Calculated properties

According to PBEsol, tetragonal Bi8K3Rb [P-4m2, tetragonal] has an energy of mixing from KBi2 and RbBi2 in the Fd-3m structure of 0.724 meV/atom.